First-principles data

crystal  space group  method  result
Cu3O2F2  P21/c  r2SCAN+U  average volume per atom 11.4 Å3/atom
Rb2AgCrCl6  P-3m1, No. 164  HSE06  largest unsigned sphere-projected magnetic moment among chromium sites 2.79 μ_B
Ag2Ga8Al  C2/m  r²SCAN  abs. cross section per particle volume (small sphere in water, 400–700 nm) 7.3 μm²/μm³; abs. cross section per particle volume (small sphere in water, 700–1350 nm) 2.7 μm²/μm³
BaFe2(P2O7)2  C2/c  r2SCAN+U  stiffness coefficient c11 178 GPa; stiffness coefficient c12 38.0 GPa; stiffness coefficient c13 35.3 GPa; stiffness coefficient c22 129 GPa; stiffness coefficient c23 16.1 GPa; stiffness coefficient c33 109 GPa
Nb2RuPdSn2  I-42d  r²SCAN  pressure coefficient of the band gap dE_g/dP 1.9 meV/GPa; computed derivative of the band gap with respect to ln V -0.30 eV; computed dE_g^dir/d ln V 0.18 eV; bulk modulus (K) 161 GPa
Li3YSe3  R-3, No. 148  HSE06  computed bandgap 3.41 eV
SrYIn4O8  R3m, No. 160  r²SCAN  n(Y 4d) per atom summed over filled states 1.1; centre of gravity of the occupied Y 4d states with respect to the Fermi energy -5.53 eV; n(In 5s) per atom summed over filled states 0.7; centre of gravity of the occupied In 5s states with respect to the Fermi energy -6.81 eV; n(In 5p) per atom summed over filled states 0.7; centre of gravity of the occupied In 5p states with respect to the Fermi energy -5.51 eV
Cs3Mo2Br9  P63/mmc  r2SCAN+U+rVV10  n(Cs 5p) per atom summed over filled states 6.0; barycentre of the filled part of the Cs 5p band referenced to the valence band edge E_v -6.83 eV; n(Mo 4d) per atom summed over filled states 4.7; barycentre of the filled part of the Mo 4d band referenced to the valence band edge E_v -2.53 eV; n(Br 4p) per atom summed over filled states 5.5; barycentre of the filled part of the Br 4p band referenced to the valence band edge E_v -1.77 eV
ordered CsI0.25Br0.75  Cmmm, No. 65  r2SCAN+rVV10  avg. Bader charge (Cs) 0.83 e; avg. Bader charge (I) -0.80 e; avg. Bader charge (Br) -0.84 e
Li5Hg4Pb  P4/mmm, No. 123  r²SCAN  abs. cross section per particle volume (small sphere in water, 400–700 nm) 12 μm²/μm³; abs. cross section per particle volume (small sphere in water, 700–1350 nm) 1.8 μm²/μm³
Fe2Ni5Cu  I4/mmm, No. 139  r²SCAN  plasma frequency 6.52 eV; root-mean-square Fermi velocity 6.25 ×10⁵ m/s; resistivity–mean free path product (ρλ) 9.63 ×10⁻¹⁶ Ω m²; lowest free-carrier plasma energy 6.48 eV; plasma frequency along the direction where it is highest 6.58 eV; resistivity scaling figure of merit ρλ for the best axis 9.43 ×10⁻¹⁶ Ω m²
FeB2  Pmmn, No. 59  r²SCAN  magnetic moment per atom 0.00 μB per atom